Simulation summary

compound; symmetry; theory; result
Ge5Pr2Ru3; Ibam; r2SCAN meta-GGA; "unscreened plasma energy of the conduction electrons 1.52 eV; lowest unscreened intraband plasma energy over electric-field directions 1.00 eV; lowest plasmon energy ħω_pl 17.01 eV; solar absorptance at zero transmittance 51 %; T_lum (film thickness 10 nm) 26 %; width of the photon-energy range with hyperbolic dispersion 0.00 eV"
AlMoSc; Imma; r2SCAN meta-GGA; "unscreened plasma energy of the conduction electrons 4.15 eV; lowest unscreened intraband plasma energy over electric-field directions 3.64 eV; lowest plasmon energy ħω_pl 17.22 eV; Q_LSP (−ε′/ε″) at 633 nm 0.13; solar absorptance at zero transmittance 39 %; T_lum (film thickness 10 nm) 23 %"
Mg9Pd2Y3; Immm; r2SCAN meta-GGA; "unscreened plasma energy of the conduction electrons 3.49 eV; lowest unscreened intraband plasma energy over electric-field directions 3.35 eV; lowest plasmon energy ħω_pl 11.46 eV; Q_LSP (−ε′/ε″) at 633 nm 0.88; solar absorptance at zero transmittance 32 %; T_lum (film thickness 10 nm) 39 %"
C4MoTi3; R-3m; r2SCAN meta-GGA; "unscreened plasma energy of the conduction electrons 3.97 eV; lowest unscreened intraband plasma energy over electric-field directions 3.85 eV; lowest plasmon energy ħω_pl 12.31 eV; solar absorptance at zero transmittance 47 %; T_lum (film thickness 10 nm) 29 %; width of the photon-energy range with hyperbolic dispersion 0.00 eV"